Calculated properties

## RbTaO3 [R3m]
r²SCAN results
theoretical density: 7.85 g/cm^3

## RaAc3Bi4 [Pm-3m]
r2SCAN+rVV10 results
formation energy: -1.11 eV/atom